Simulation summary

DFT (r2SCAN) run on In5Co2La [Immm, No. 71] finished: states at the Fermi level = 0.47 per eV per atom
DFT (r2SCAN) run on Zn4ScCa [Pmmm, No. 47] (remark: metallic, and in good metals electrons carry most of the heat) finished: bulk over shear modulus = 1.57, longitudinal sound speed = 4.79 km/s, transverse sound speed = 2.81 km/s, mean sound speed = 3.12 km/s, Debye temperature = 349 K, minimum lattice thermal conductivity = 0.82 W/(m K)
hybrid DFT (HSE06) run on Na3MoF7 [Cm] finished: calculated least direct gap = 3.86 eV
r2SCAN+U run on SnFe2BiO6 [P1, No. 1] finished: hole mass (at 3° from [101]) = 5.9 m_e, hole mass (at 18° from [11−1]) = 14 m_e
DFT (r2SCAN) run on Cu2Pd2Sr3Ge4 [Immm, No. 71] finished: electrons per atom (filled shells, Ge 4p) = 3.4, band centre from the Fermi level (filled shells, Ge 4p) = -2.55 eV
DFT (r2SCAN) run on Al3PdSc4 [P4/mmm, No. 123] finished: elastic constant (C11) = 118 GPa, elastic constant (C12) = 79.2 GPa, elastic constant (C13) = 76.1 GPa, elastic constant (C33) = 111 GPa, elastic constant (C44) = 72.9 GPa, elastic constant (C66) = 83.4 GPa
r2SCAN+rVV10 run on ordered Mg0.5Zn0.5Te0.5Se0.5 [R3m, No. 160] finished: electron mass (in the ab plane) = 0.16 m_e, electron mass (along c) = 0.17 m_e
DFT (r2SCAN) run on V5Si [Cmmm] finished: states at the Fermi level per eV per atom of its element (V 3d) = 0.95, states at the Fermi level per eV per atom of its element (Si 3p) = 0.11